Simulation summary

r2SCAN run on thallium tantalum fluoride TlTaF₆ (Fm3̄m) finished: V/N = 26 Å³ per atom
PET-MAD-S 1.6 (machine-learned potential) run on intermetallic NbRh₂Pt (P4/mmm) finished: K0 = 244 GPa
PBEsol run on Ba3V2O8 (R-3m), +1.5% uniaxial strain along [1-100] (remark: without LO-TO splitting) finished: ω_max(Γ) = 862 cm⁻¹
HSE06 run on lead zirconium titanium oxide Pb₂ZrTiO₆ (Cm), -3% biaxial strain in the (010) plane (remark: without LO-TO splitting) finished: ω_max(Γ) = 803 cm⁻¹
PBEsol run on KSbO₂ (C2/c) finished: heat of formation = -1.5 eV/atom
PET-OMat-S (machine-learned potential) run on Ga5PN3Sb (Imm2) (remark: doubtful: it relaxed to a cell whose proportions differ from the given one's by over 8%) finished: heat of formation = -0.1 eV/atom
PBEsol run on intermetallic TaNb₃Au (Cm) finished: longitudinal acoustic velocity (polycrystalline average) = 4.691 km s⁻¹, transverse sound velocity vt of the polycrystalline aggregate = 2.219 km s⁻¹, Debye temperature from elastic wave velocities = 286.5 K
PET-MAD-S 1.6 (machine-learned potential) run on silver scandium indium bromide Ag₂ScInBr₆ (R3) finished: K0 = 27 GPa